{"formula": "rhombohedral ZnS (zinc sulfide)", "sg": "R3m", "case": "arsenic replacing sulfur (AsS) (site 1 of 3), 1 of 12 replaced", "xc": "PBEsol+D3", "remark": "doubtful: the moment doesn't fit the electron count, so bands are partly filled on this k-mesh", "net spin magnetization integrated over the cell [μB]": 0.555, "largest on-site spin moment [μB]": 0.245}
{"formula": "trigonal CdMgO4Zn2", "sg": "P3m1", "case": "neutral oxygen vacancy (VO) (site 3 of 8), cell size N_atoms = 48", "xc": "r2SCAN+D3(BJ)", "net spin magnetization integrated over the cell [μB]": 0.000, "largest on-site spin moment [μB]": 0.000}